First-principles data

According to r2SCAN, the SrNiIn4 (1 0 0) surface (space group Cmcm) (SrNiIn4-terminated, with SrNiIn4 beneath) has a workfunction of 3.81 eV.

According to r2SCAN, the CaLa5Y6 (1 0 -1) surface (space group C2/m) (CaLa5Y6-terminated, with CaLa5Y6 beneath) has a workfunction of 3.29 eV.

At the r2SCAN level, the BiPd2O4 (0 0 1) surface (space group P-1) (terminated by a half layer of Pd, with BiO beneath) shows a workfunction of 4.42 eV.

According to r2SCAN, the (10-10) surface of CaScMg6 (space group P-6m2) (ending in CaMg over 2 Mg) has a workfunction of 2.81 eV.

At the r2SCAN level, the CaNi5Ge3 (0 0 1) surface (space group P4/mbm) (terminated by a half layer of Ca, with Ge beneath) shows a workfunction of 2.52 eV.

According to r2SCAN, the Hf2Au (1 0 1) surface (space group I4/mmm) (Hf-terminated, with Hf beneath) has a workfunction of 3.56 eV.

According to r2SCAN, the Heusler Co2HfAl (1 1 1) surface (terminated by a half layer of Co, with Hf beneath) has a workfunction of 3.57 eV.

According to r2SCAN, the EuPdTl2 (0 1 0) surface (space group Cmcm) (Eu-terminated, with 2 Tl beneath) has a workfunction of 3.03 eV.

According to r2SCAN, the Mg8AgZn2 (1 0 0) surface (space group C2/m) (MgZn-terminated, with Mg beneath) has a workfunction of 3.95 eV.

At the r2SCAN level, the TaNb4Se2S2 (0 0 1) surface (space group C2/m) (Se-terminated, with Nb beneath) shows a workfunction of 3.60 eV.

According to r2SCAN, the Ti6InSn (0 1 1) surface (space group Amm2) (TiSn-terminated, with Ti beneath) has a workfunction of 4.09 eV.

According to r2SCAN, the MoAl4 (0 1 0) surface (space group Cm) (Mo-terminated, with Al beneath) has a workfunction of 4.35 eV.

At the r2SCAN level, the Nb2RuB2 (1 0 1) surface (space group P4/mnc) (B-terminated, with Nb beneath) shows a workfunction of 4.41 eV.

According to r2SCAN, the Sc3Sb2Se (0 1 0) surface (space group Immm) (Sc3Sb2Se-terminated, with Sc3Sb2Se beneath) has a workfunction of 3.54 eV.

According to r2SCAN, the Zr3AlC2 MAX phase (10-10) surface (space group P6_3/mmc) (ZrAl-terminated, with ZrC beneath) has a workfunction of 3.84 eV.

According to r2SCAN, the (100) surface of ScB4 (space group P4/mbm) (ending in ScB over B) has a workfunction of 4.24 eV.